HSE06@PBE predicts that a 2D sheet of InSbSe3 (No. 160) (1L) (remark: doubtful) has an ionization energy of 5.98 eV. LAK predicts that LiSbSe2 (No. 141) (remark: doubtful: it includes the strain energy of another functional's geometry) has an E_form of -0.61 eV atom⁻¹. PBE gives Mn(Si) (site 1 of 3) in ordered Si0.375Ge0.625 (No. 156) (substitution level 1/12) (remark: doubtful: the moment doesn't fit the electron count, so bands are partly filled on this k-mesh) a M_tot per cell of 3.409 μ_B and a largest local spin magnetic moment μ_spin of 3.283 μ_B. r²SCAN predicts that HfTiCSi (Pmn21) has a DOS near E_F (about ±0.2 eV) of 0.332 states/eV per atom. rev-vdW-DF2 predicts that a sheet of Ge2PbC3 (P3m1) (1 layer) (remark: doubtful) has an E_vac − E_F of 4.27 eV. PET-OMAD-S (machine-learned potential) predicts that AlIn2Ga3Sb6 (No. 157) has a compression modulus of 45 GPa. PW91 gives the RhIrO4(010) surface (No. 65) (film 9.7 angstroms in thickness) a calculated electronic band gap of 0.00 eV. r²SCAN gives the (100) surface of In5P2Sb3 (Imm2) (6.6 Å film) an avg. NN distance r_NN of 2.637 Å, a slab thickness between the outermost nuclei of 5.173 Å and a shortest interatomic distance d_min of 2.522 Å.